Computed values

According to transition-state theory on r2SCAN+rVV10, the reaction Si-O + HF → Si-F + H-O of one molecule with one Si-O bond in amorphous Y2Si2O7 (at one 1.57 Å bond picked for a low transition state, with the attacked Si bonded to 4 O, and the leaving O to 1 Si and 2 Y at angles of 125° and 140° to the bond) (remark: not checked against measurements; a learned potential made the glass; other bonds change too; may be several orders of magnitude too high; the search is unsure in glasses with a metal; the highest of 2 saddles; includes the molecule's move from another atom, where it may react more easily; the attacked bond doesn't fully break; no tunnelling or back reaction) has a log10(k/s⁻¹) at 25 °C, with the molecule already next to the bond of 9.2.
At the transition-state theory on r2SCAN+rVV10 level, the reaction Al-O + NH3 → Al-NH2 + H-O of one molecule with one Al-O bond in Al2SiO5 with an amorphous structure (at one 1.72 Å bond picked for a low transition state and for a low product, with the attacked Al bonded to 4 O, and the leaving O to 2 Al at an angle of 169° to the bond) (remark: not checked against measurements; a learned potential made the glass; other bonds change too; may be several orders of magnitude too high; the search is unsure in glasses with a metal; includes the molecule's move from another atom, where it may react more easily; the attacked bond doesn't fully break; no tunnelling or back reaction) shows a log10(k/s⁻¹) at 25 °C, with the molecule already next to the bond of -9.9.
According to rev-vdW-DF2 + harmonic transition-state theory, outward hopping of N at the Si termination of ZrSi2(021) (axes c < a < b, the most weakly bound atom of an adsorbed layer of 4.9 N atoms/nm² (3 per cell), with the others left on the surface, from its most stable site 2.58 to 5.16 Å deep to that up to 2.58 Å deep) (remark: not checked against measurements; a lower route may have been missed) has a log₁₀(k/s⁻¹) at 200 °C of 7.5, a log₁₀(k/s⁻¹) at 300 °C of 8.5 and a log₁₀(k/s⁻¹) at 400 °C of 9.2.
According to r2SCAN+rVV10 + harmonic transition-state theory on rescaled rev-vdW-DF2 geometries and vibrations, penetration of atomic fluorine into the aluminum-terminated (100) surface of NiAl (the most weakly bound atom of an adsorbed layer of 10.6 F atoms/nm² (7 per cell), with the others left on the surface, from its most stable site on the surface to that up to 2.15 Å deep) (remark: not checked against measurements; metastable, as a structure with a displaced host atom lies lower; a lower minimum on the outer side makes the barrier from there higher; rough, as the saddle is mainly a motion of other atoms; the saddle leads to a state with a displaced host atom) has a log₁₀(k/s⁻¹) at 200 °C of -10.9, a log₁₀(k/s⁻¹) at 300 °C of -6.9 and a log₁₀(k/s⁻¹) at 400 °C of -4.1.
According to r2SCAN+rVV10 + harmonic transition-state theory on rescaled rev-vdW-DF2 geometries and vibrations, F diffusion in Mo toward the stepped (321) surface (the most weakly bound atom of an adsorbed layer of 10.8 F atoms/nm² (6 per cell), with the others left on the surface, from its most stable site 2.15 to 4.3 Å deep to that up to 2.15 Å deep) (remark: not checked against measurements) has a log₁₀(k/s⁻¹) at 200 °C of 9.2, a log₁₀(k/s⁻¹) at 300 °C of 9.9 and a log₁₀(k/s⁻¹) at 400 °C of 10.4.
At the BEEF-vdW + harmonic transition-state theory on rescaled rev-vdW-DF2 geometries and vibrations level, outward diffusion of O at the Ru(10-10) surface (the most weakly bound atom of an adsorbed layer of 4.3 O atoms/nm² (3 per cell), with the others left on the surface, from its most stable site up to 2.15 Å deep to that on the surface) (remark: not checked against measurements; rough, as the saddle is mainly a motion of other atoms; the saddle leads to a state with another adatom moved; almost no barrier, so only a formal rate) shows a log₁₀(k/s⁻¹) at 200 °C of 13.0, a log₁₀(k/s⁻¹) at 300 °C of 13.1 and a log₁₀(k/s⁻¹) at 400 °C of 13.1.